crystal	space group	functional	remark	result
Ga4Rh4Sr3	#217	r2SCAN	-	magnetic moment per atom 0.0 μB/atom
Mg2In2Se4S	P-3m1	r²SCAN+rVV10	-	shear modulus μ 17 GPa; Young's modulus E 45 GPa
Ga2Cu2Sm	#139	r2SCAN	4f moments left out	magnetic moment per atom 0.0 μB/atom
Hf3LiN4	#139	r2SCAN	-	shear modulus μ 179 GPa; Young's modulus E 430 GPa